DFT results

With r²SCAN+rVV10, we obtain for GaCl3 adsorbed on α-cristobalite SiO2(101) with 4.9 single silanols per nm² (coverage 0.61 per nm², intact) a deformation energy of the surface of 0.30 eV, a distortion energy of the adsorbate, E_dist,ads of 0.29 eV, an interaction energy (E_int) of the distorted fragments, adsorbate and surface of -1.89 eV, a non-local van der Waals contribution to the adsorption energy of -0.24 eV, a ΔE_ZPE on adsorption of 0.02 eV and a highest harmonic ν̃ of the adsorbate of 435 cm-1.